Calculated properties

compound & symmetry & case & functional & remark & result \\
\hline
beta-Ga$_{2}$O$_{3}$ & C2/m & iron–aluminum defect pair ($\mathrm{Fe_{Ga}}$–$\mathrm{Al_{Ga}}$), charge +1, spin 2, on the Ga site with 6 O at a mean 2.00 Å and the Ga site with 6 O at a mean 2.00 Å, about C1 symmetry, nucleus: O with 2 Ga at 1.84 to 1.94 Å and 1 Fe at 1.97 Å, 1.97 Å from the atom with the most spin & r2SCAN on HSE06 geometries & the ground state is unsure & C$_{Q}$(¹⁷O) 4.26 MHz; atomic spin population (Voronoi partitioning) 0.202 electrons \\
wurtzite ZnO & P63mc & S on O's site next to S on O's site, charge +1, spin 1/2, about Cs symmetry, nucleus: Zn with 2 O at 1.89 Å and 2 S at 2.27 Å, 2.27 Å from the atom with the most spin & HSE06 & this charge is never the stable one; the sign means little, as η is near 1 & quadrupole coupling constant of ⁶⁷Zn -34.5 MHz; η$_{EFG}$ 0.90 \\
tetragonal SrTiO3 & I4/mcm & Ru on Ti's site, charge +2, spin 1, about C1 symmetry, nucleus: Sr with 12 O at 2.65 to 2.86 Å, 3.4 Å from the atom with the most spin & r2SCAN on HSE06 geometries & some of the distortion may be the host's own & ⁸⁷Sr quadrupole coupling e²Qq/h 10.2 MHz; atomic spin population (Voronoi partitioning) 0.002 electrons \\
GaN & P6$_{3}$mc & decohesion at a (10$\bar{1}$0) layer of interstitial hydrogen atoms, wurtzite structure, 3.02 H per nm² or 1 per 2 primitive cells of the plane, neutral cell, cut between atomic planes 1.84 Å apart, with Ga and N outermost on both sides, with H in the crystal before cleaving & r2SCAN & - & Bader charge on H 0.22 e; nearest H–N separation 1.061 Å; magnetic moment on the H atom 0.02 μ_B; expansion perpendicular to the sheet 0.23 Å \\
CH$_{3}$C(CH$_{3}$)NCHCHN/NiAl(100) (Al-terminated) & - & - & RPBE//rev-vdW-DF2 & the same calculation in rev-vdW-DF2 missed its lab check & E$_{f}$ [CH$_{4}$(g)/NH$_{3}$(g)/H$_{2}$(g) reference] 5.45 eV \\
SiHI$_{2}$CH$_{2}$CH$_{3}$ + Zn(C$_{2}$H$_{5}$)$_{2}$ → SiI$_{2}$(CH$_{2}$CH$_{3}$)$_{2}$ + ZnH(C$_{2}$H$_{5}$) (gas-phase ligand exchange) & - & - & r2SCAN-D4//ωB97X-D3(BJ) & not checked against measurements & H(products) − H(reactants) at 298 K -40.7 kJ/mol \\
reaction NiCl2* + SiH3* → NiCl* + SiH3Cl* on Ni/Si-terminated NiSi(010) (axes b < a < c) & - & - & harmonic transition-state theory on r2SCAN+rVV10//rev-vdW-DF2 & the same calculation in rev-vdW-DF2 missed its lab check on barriers & log10 of the reverse rate constant in s⁻¹ at 300 °C, per site at unit coverages 9.3 \\
interstitial H in amorphous In-Ga-Mg oxide (In:Ga:Mg = 1:1:1) & - & mean over samples & HSE06 (relaxed in HSE06) & a learned potential made the glass; the activation energy is too high, to judge by measurements on In-Ga-Zn oxides & activation energy for long-range migration out of the deepest trap site, charge +1 1.49 eV \\
zinc-blende GaAs & F-43m & Ga on As's site next to N on As's site, charge 0, spin 1, about Cs symmetry, nucleus: As with 4 Ga at 2.45 to 2.47 Å, 4.02 Å from the atom with the most spin, mean of 2 alike, the lower in isotropic coupling's size of 2 such & PBEsol on HSE06 geometries & the ground state is unsure; the isotropic part lacks core polarization; in a test radical the isotropic part was over 25% off the all-electron value & ⁷⁵As isotropic hyperfine coupling constant a$_{iso}$ 20.2 MHz; axial component T of the As-75 hyperfine tensor (A∥ = a$_{iso}$ + 2T) 7.38 MHz \\
a-InGaZnO$_{4}$ surface at a coverage of 6.9 OH/nm² & - & band of the Ga-O stretch of OH bonded to Ga (the lower in wavenumber of 2 such; one mode per cell) at the reacting site before the step O-H* + O-AlCl2* → (O)2AlCl* + HCl (earlier: AlCl3 monomer binds at O-H and loses Cl as HCl), 1.2 nm² cell & rev-vdW-DF2 & one small patch, and a learned potential made the glass; other bonds also changed, which the equation doesn't show & mean bond length ⟨r⟩ of the stretching bonds 1.833 Å \\
the reaction Mo(PhEt)2* → Mo(PhEt)* + PhEt* on Mo(321) precovered with 5.4 CO per nm² & - & 1.67 nm² cell, PhEt: ethylbenzene & optB88-vdW//rev-vdW-DF2 & the same calculation in rev-vdW-DF2 missed its lab check on clean surfaces' barriers; an adsorbate's ring lies on the surface, and has nearly left its metal & energy barrier for the surface reaction from the adsorbed initial state 0.36 eV \\
the reaction AlH(CH3)2F* → AlH(CH3)F* + CH3* on Al/Ru-terminated RuAl(110) & - & - & harmonic transition-state theory on r2SCAN+rVV10//rev-vdW-DF2 & the same calculation in rev-vdW-DF2 missed its lab check on barriers; the slab's lower magnetic state isn't used & log10 of the forward rate constant in s⁻¹ at 200 °C 10.0; log10 of the forward rate constant in s⁻¹ at 300 °C 10.4; log10 of the forward rate constant in s⁻¹ at 400 °C 10.7; log10 of the reverse rate constant in s⁻¹ at 300 °C, per site at unit coverages 2.0 \\
AlN & - & germanium–germanium defect pair ($\mathrm{Ge_{Al}}$–$\mathrm{Ge_{Al}}$), charge 0, atom: N with 1 Ge at 1.81 Å and 3 Al at 1.85 to 2.00 Å, 1.8 Å from the defect & PBEsol ΔSCF on r2SCAN geometries & such values missed their lab check & ΔE$_{B}$(N 1s) relative to the perfect crystal -0.64 eV \\
wurtzite polymorph of ZnO with Se substituting for 2.08 of every 100 anions & - & stress-free, Zn48O47Se cell, lowest unconstrained path found for polarization reversal in 48 formula units & r2SCAN+rVV10 & - & cell volume per cation at the saddle point 24.26 Å^3; (c/a)_TS 1.615; calculated E$_{g}$ (at the transition state) 1.15 eV \\
V_Ga near the Al$_{2}$SiO$_{5}$/GaN(0001) interface & - & 6.1 Å into the GaN from interface 1, the Ga face, (0001), of GaN against Al2SiO5, at a site bonded to 4 N & HISS & one site in one model; the defect moves or rebonds away from this site; not converged with the cell's size; an unsure charge correction; the same calculation in HSE06 missed its lab check & Hubbard U of the defect level, U_eff, with q = +3 as the middle charge state 0.67 eV \\
unsupported 6-cation-layer ZrO$_{2}$ (101) slab cleaved from the tetragonal P42/nmc phase & - & indexed on a 3.6 × 3.6 × 5.2 Å cell, 1×2 cell, bare, doped with 2 La for Zr and 1 O vacancy per 91 Å² cell, dopants in the second cation layer & r2SCAN+rVV10 & this method missed its lab check; the doped film is only metastable with the dopants in the middle & E$_{seg}$ vs. slab center (negative favors segregation) -0.717 eV per La \\
pristine Co(0001) & - & O atom (bonded to C, and to Co of the surface; one of 2 alike) of intact adsorbed CoCp(CO)2, coverage 1.19 per nm² & RPBE ΔSCF on r2SCAN+rVV10 geometries & its lab check passed, but had no case like this & binding energy of the O 1s photoemission line (zero at the Fermi level, calibrated using one measured line) 530.79 eV \\
pristine Rh(111) & - & N atom (in a molecule with no bond to the surface; bonded to 2 C and Si) of intact adsorbed SiH3(NiPr2), coverage 1.01 per nm² & r2SCAN ΔSCF on r2SCAN+rVV10 geometries & not checked against measurements; at best metastable, as a reacted form is lower; the hole is probably overscreened in this small cell & ΔBE(N 1s) vs. N bonded to 2 C and Si in SiH$_{3}$(NiPr$_{2}$)(g) (adsorbate-free surface work function added) -0.59 eV; final-state (screening) part of the N 1s shift (relative to N bonded to 2 C and Si in gaseous SiH3(NiPr2), after adding the adsorbate-free surface's work function) -1.52 eV \\
CH$_{2}$ on the Ru(0001) surface at a cod precoverage of 1.3 molecules nm⁻² & - & 1.59 nm² cell, cod: 1,5-cyclooctadiene & optB88-vdW//rev-vdW-DF2 & the same calculation in rev-vdW-DF2 missed its lab check on clean surfaces & energy of formation from CH$_{4}$(g) and H$_{2}$(g) 0.55 eV \\
rupture of the B-O bond in the BSG cluster model BF$_{2}$-OSi(OH)$_{3}$ by HF with HCl (aq) & - & 3 further explicit waters, etchant at 1 mol/L, its parts already together, associative path & r2SCAN-D4/SMD//B3LYP-D4 & this method missed its lab check & Gibbs free energy of the reactant complex relative to the separated reactants at 25 °C 14.1 kJ/mol; Gibbs free energy at 25 °C of adduct intermediate Int1 referenced to the infinitely separated reactants -34.6 kJ/mol; relative free energy at 25 °C of the adduct formed as the second intermediate, with the sum of the isolated reactants set to zero -25.7 kJ/mol; free energy of the product complex with respect to the isolated reactants at 25 °C -31.1 kJ/mol \\
4H-SiC & P6$_{3}$mc & phosphorus–boron defect pair ($\mathrm{P_{C}}$–$\mathrm{B_{C}}$), 4H polytype, charge +1, spin 1/2, on the quasi-cubic site of C and the quasi-cubic site of C, about C1 symmetry, nucleus: C with 4 Si at 1.88 to 1.90 Å, 3.07 Å from the atom with the most spin & r2SCAN on HSE06 geometries & in a test radical the isotropic part was over 25% off the all-electron value & isotropic ¹³C hyperfine coupling constant 22.2 MHz; ¹³C anisotropic hyperfine parameter b (A∥ = a + 2b) 8.01 MHz \\
MoSi$_{2}$ & I4/mmm & interstitial rhodium ($\mathrm{Rh_{i}}$) diffusion & PBEsol on r2SCAN geometries & not checked against measurements & E$_{m}$ in the (001) plane 3.05 eV; upper bound on the barrier to 3D long-range migration, E$_{m}$ 3.55 eV \\
aqueous [TaO(HPO4)(OH)3(H2O)]²⁻ & - & distorted octahedral, singlet, ligand bound by 1 phosphoryl O, protonated at phosphoryl O; ligand, in any protonation state: phosphate & B3LYP-D4/C-PCM with no outer waters & - & Ta–O bond length to the phosphoryl donor 2.053 Å; Ta–O distance (terminal oxo) 1.781 Å; shortest Ta–OH bond length 1.985 Å; longest Ta–O(hydroxo) distance 2.066 Å; r(Ta–O$_{water}$) 2.446 Å \\
amorphous In-Ga-Zn oxide (In:Ga:Zn = 2:1:2) & - & O atom (bonded to 2 In, 1 Ga and 1 Zn; 3.61 Å from the defect) at interstitial H (charge -1; as a hydroxyl; nearest metals Zn at 2.3 Å, Zn at 2.4 Å, In at 2.4 Å, Zn at 2.5 Å and Ga at 3.3 Å) & r2SCAN & such values missed their lab check; a learned potential made the glass; it may ionize in a larger cell; metals trap two of the electrons, and in HSE06 such forms are almost never as stable as charge +1 & ¹⁷O quadrupole coupling constant (C_Q) 3.31 MHz; quadrupolar asymmetry 0.58 \\
β-Si$_{3}$N$_{4}$(0001) slab with 6.0 NH$_{2}$ and 6.0 NH surface sites per nm² & - & reaction Ta-N-H* + Ti(NMe2)4 → Ta-N-Ti(NMe2)3* + HNMe2 (next cycle's ligand exchange; following N-H* + TaCl5 → N-TaCl4* + HCl and then N-TaCl4* + NH3 → N-TaCl3(NH2)* + HCl and then N-TaCl3(NH2)* + NH3 → N-TaCl2(NH2)2* + HCl and then N-TaCl2(NH2)2* + NH3 → N-TaCl(NH2)3* + HCl and then N-TaCl(NH2)3* + NH3 → N-Ta(NH2)4* + HCl; the grafted Ta is bonded to one NH of the surface), 1.50 nm² cell & HSE06-D3(BJ)//r2SCAN+rVV10 & r2SCAN+rVV10 missed its lab check on barriers; a lower path may exist; other bonds change too & E$_{TS}$ − E$_{IS}$ (activation barrier from the start of the path) 0.66 eV; relative energy of the TS (separated reactants = 0) -0.45 eV; reverse activation barrier E$_{a}$,r with respect to the adsorbed products 0.55 eV; overall energy barrier including desorption (largest rise from any state to a subsequent one) 0.75 eV \\
oxygen vacancy complexed with nitrogen in the vicinity of the interface of amorphous Al$_{2}$O$_{3}$ with bixbyite-type In$_{2}$O$_{3}$(001) & - & 4.7 Å into the bixbyite In2O3 from interface 1 & TASK & one site in one model; one charge is only metastable; the passivant doesn't stay bonded at the defect; the defect moves or rebonds away from this site; includes a wider rearrangement of the stack; the same calculation in HSE06 missed its lab check & ε(+5/+4) above E$_{V}$ of bixbyite In$_{2}$O$_{3}$ -0.97 eV \\
HfZrO$_{4}$ & P$\bar{1}$ & indium at the zirconium position ($\mathrm{In_{Zr}}$), an ordered alloy & HSE06 & this charge state isn't settled & nearest-neighbour In–O distance, charge state +3 2.07 Å; indium displacement from the lattice site in the +3 charge state 0.26 Å \\
indium gallium oxide (amorphous, 1 In per 5 Ga) & - & O atom (bonded to 3 Ga; 3.08 Å from the defect) at an O vacancy (charge 0; the missing O was bonded to 1 In and 2 Ga; nearest metals In at 1.4 Å, Ga at 1.5 Å, Ga at 2.5 Å, In at 3.4 Å and Ga at 3.6 Å) & r2SCAN & not checked against measurements; a learned potential made the glass; with the core hole its sign may differ & initial-state ΔBE(O 1s) vs. the O mean in the defect-free film 0.56 eV; defect-induced initial-state shift in the O 1s binding energy of the same atom -0.20 eV \\
TS3, acid (H$_{3}$O⁺) hydrolysis of the Si-N bond of SiF$_{3}$-NHBH$_{2}$ (SiBN cluster), aq. & - & 3 further explicit waters, etchant at 1 mol/L, associative path; at this point: H transfer & B3LYP-D4/C-PCM & - & distance between the central Si and the leaving N 1.849 Å; abs(ν$_{imag}$) 961 1/cm \\
amorphous In-Zn oxide (In:Zn = 5:1) & - & Zn atom (bonded to 4 O; 3.06 Å from the defect) at an O vacancy holding one H (charge +1; as H on metal; the missing O was bonded to 3 In; nearest metals In at 2.1 Å, In at 2.3 Å, In at 2.4 Å, Zn at 3.1 Å and In at 3.8 Å) & r2SCAN & not checked against measurements; a learned potential made the glass; without the cell's charged background, about 0.2 eV higher per unit of positive charge; with the core hole its sign may differ & initial-state ΔBE(Zn 1s) vs. the Zn mean in the defect-free film 0.18 eV; defect-induced initial-state shift in the Zn 1s binding energy of the same atom 0.07 eV \\
trigonal α-quartz SiO$_{2}$ (0001), bare and siloxane-reconstructed, then loaded with HF at 4.9 per square nanometre & - & recoil ejection of Si(OH)2 from the surface, kick along the outward normal to the group Si(OH)2 as a whole, which has 2 Si-O bonds to the surface and whose Si lies 1.32 Å below the highest atom, 1.44 nm² cell at 0 K & HSE06 on r2SCAN geometries & not checked against measurements & neutral Si(OH)$_{2}$ removal energy at frozen geometry 11.23 eV \\
Ta$_{2}$AlC & P6$_{3}$/mmc & interstitial tin ($\mathrm{Sn_{i}}$) diffusion & r2SCAN & not checked against measurements & E$_{m}$ in the (001) plane 1.04 eV; upper bound on the barrier to 3D long-range migration, E$_{m}$ 10.77 eV; solution energy at the highest saddle point, relative to bulk Sn 3.91 eV \\